First-principles data

## SrRhNiBiSb (space group No. 129), 1:1 superlattice
DFT-PBEsol results
average DOS within approximately ±0.4 eV of the Fermi level: 0.639 states/eV per atom

## MnIrPt2 (space group P4/mmm)
hybrid DFT (HSE06) results
remark: not the ground state; doubtful: it includes the strain energy of another functional's geometry
ΔEf: -0.38 eV atom⁻¹

## SnPbTe₂ (space group No. 164), 3:3 superlattice
r2SCAN+rVV10 results
average DOS within approximately ±0.4 eV of the Fermi level: 0.149 states/eV per atom

## IrIn₂Sn₂ (space group No. 41), 1:1 superlattice
DFT (r2SCAN) results
remark: doubtful
average DOS within approximately ±0.4 eV of the Fermi level: 0.371 states/eV per atom